DFT results

compound, case, method, remark, change in the average electrostatic potential at the ZrSe2 atoms relative to that at the polar-layer atoms [V]
"ZrSe2(1L)/Ga2Se3(1L) stack (polar Ga2Se3, α-In2Se3 prototype)", "1×1 on 1×1 cells, the polar layer strained to fit, as the polar layer's dipole switches from away from ZrSe2 to toward it", rev-vdW-DF2 with spin-orbit coupling, "not checked against measurements; rough, as the gap is nearly or fully closed", 0.730